Task: estimate the PET-OMAD-S (machine-learned potential) result for rhombohedral Mg3BeS2Se2 [R3m, rhombohedral] ((10-10) plane strained biaxially by -2.25%, remaining dimensions unchanged).
Answer: elastic strain energy 9.604 meV atom⁻¹ and average in-plane normal stress (+ tensile, − compressive) -3.280 GPa

Q: What does PET-OMat-S (machine-learned potential) give for hexagonal AlZnLa [P6_3mc, hexagonal] (+3.38% shear deformation between [11-20] and [1-100])?
A: The elastic strain energy is 3.022 meV atom⁻¹ and the tangential stress is 1.191 GPa.

Task: estimate the SevenNet-0 (machine-learned potential) result for tetragonal AgY5Se8 [I-4, tetragonal] (+3.38% shear deformation between [001] and [100]).
Answer: elastic strain energy 1.266 meV atom⁻¹ and tangential stress 0.483 GPa

Q: What does DFT (r2SCAN) give for Pt2Mo-type Ni2V [Immm, orthorhombic] ((001) plane strained biaxially by +3.6%, remaining dimensions unchanged) (remark: doubtful)?
A: The elastic strain energy is 45.01 meV atom⁻¹.

Task: estimate the DFT (r2SCAN) result for Ta2Nb2SiC2 [R3m] (+2.4% biaxial strain in the (0001) plane) (remark: doubtful).
Answer: elastic strain energy 12.14 meV atom⁻¹

Q: What does CHGNet 0.3.0 (machine-learned potential) give for orthorhombic ordered Hf2Fe2CuRhAl0.5In1.5 [Fmm2, orthorhombic] (biaxial ε∥ = +0.5%, (001) plane)?
A: The elastic strain energy is 0.272 meV atom⁻¹ and the average in-plane normal stress (+ tensile, − compressive) is 0.559 GPa.

Task: estimate the GFN1-xTB (tight binding) result for tetragonal Sn2Si5C [I-4, tetragonal] (biaxial ε∥ = +3.6%, (001) plane).
Answer: elastic strain energy 18.96 meV atom⁻¹ and average in-plane normal stress (+ tensile, − compressive) 4.027 GPa

Task: estimate the MACE-MPA-0 (machine-learned potential) result for tetragonal Al2CuNiIr2 [P4mm, tetragonal] ([110] axis strained by -3.6%, remaining dimensions unchanged).
Answer: elastic strain energy 20.76 meV atom⁻¹ and σ_uniaxial (tensile > 0) -15.05 GPa